First-principles data

We ran PET-OMAD-S (machine-learned potential) on Zn4SiGe3As8 in C2 and found that its formation energy is -0.1 eV/atom. We ran DSH on InSbF₆ in R3̄ (on the lattice of InAsF6) and found that its theoretical smallest direct gap is 6.226 eV.